First-principles data

Task: estimate the LAK on r2SCAN geometries result for an O atom (bonded to 1 Ga and 2 Zn; 2.79 Å from the defect) at an O vacancy holding one H (charge +1; as H on metal; the missing O was bonded to 1 In and 2 Ga; nearest metals Ga at 1.8 Å, Ga at 1.8 Å, In at 2.2 Å, Zn at 3.4 Å and In at 3.4 Å) in a-InGaZnO4 at a low density of 5.53 g/cm³ (remark: such values missed their lab check; a learned potential made the glass).
Answer: quadrupole coupling C_Q of ¹⁷O 4.90 MHz